Calculated properties

Task: estimate the HSE06 result for perovskite CsCaH3 [Pm-3m].
Answer: average electron effective mass 0.44 m_0

Q: What does PBEsol give for tetragonal Na3LiBe4Sb4 [#107] (remark: doubtful)?
A: The average electron effective mass is 0.35 m_0.

Task: estimate the r2SCAN+D3(BJ) result for trigonal La2GeI2 [#164].
Answer: average electron effective mass 0.38 m_0

Q: What does PBEsol give for FrNbF6 [R-3] (remark: doubtful)?
A: The average electron effective mass is 6.71 m_0.

Task: estimate the rVV10 result for monoclinic Mg2VI6 [#12].
Answer: average electron effective mass 1.96 m_0

Q: What does r2SCAN give for monoclinic Cs8S2TeSe [#12]?
A: The average electron effective mass is 0.35 m_0.

Task: estimate the r2SCAN result for trigonal Mg4TaNbO9 [#158].
Answer: average electron effective mass 1.59 m_0

Task: estimate the r2SCAN+D3(BJ) result for orthorhombic GaAlBAs3 [#44] (remark: doubtful).
Answer: average electron effective mass 0.35 m_0

Task: estimate the PBEsol result for trigonal Rb2LiIrH6 [#164].
Answer: average electron effective mass 1.07 m_0

Task: estimate the r2SCAN+SOC result for monoclinic TlHfS2F [#11] (remark: doubtful).
Answer: average electron effective mass 0.81 m_0

Q: What does EV93 give for triclinic SrCuO4 [#2] (remark: doubtful)?
A: The average electron effective mass is 1.87 m_0.

Task: estimate the PBEsol result for triclinic Pb3Se2Br2 [#2].
Answer: average electron effective mass 0.25 m_0

Task: estimate the r2SCAN result for tetragonal SbVO4 [#88].
Answer: average electron effective mass 0.90 m_0

Q: What does PBEsol give for monoclinic RbKBi2O4 [#5]?
A: The average electron effective mass is 0.75 m_0.

Task: estimate the HSE06+D3(BJ) result for an atomically thin sheet of orthorhombic CaSn2S5 [#59] (1L).
Answer: average electron effective mass 0.31 m_0

Task: estimate the BEEF-vdW result for YAgTeS [Cmm2].
Answer: average electron effective mass 0.30 m_0

Q: What does PBEsol give for Pb2Ti4O9ClF [Cm] (remark: doubtful)?
A: The average electron effective mass is 1.91 m_0.

Q: What does PBEsol+D3(BJ) give for trigonal Al2BP2As [#156]?
A: The average electron effective mass is 0.34 m_0.

Task: estimate the LDA result for trigonal RbLiPbCl6 [#149].
Answer: average electron effective mass 1.18 m_0

Q: What does HSE06 give for an atomically thin sheet of rhombohedral Sn2O3 (tin sesquioxide) [#148] (1L)?
A: The average electron effective mass is 0.64 m_0.

Q: What does PBEsol give for trigonal Ba4SrTa4O15 [#164]?
A: The average electron effective mass is 0.86 m_0.

Task: estimate the PBEsol result for monoclinic Cd3SSeTe [#9].
Answer: average electron effective mass 0.07 m_0

Q: What does M06-SX give for Cu3InTiSe4 [P-43m]?
A: The average electron effective mass is 1.36 m_0.

Task: estimate the PBEsol result for rhombohedral Mg2Cd3STe4 [#160].
Answer: average electron effective mass 0.11 m_0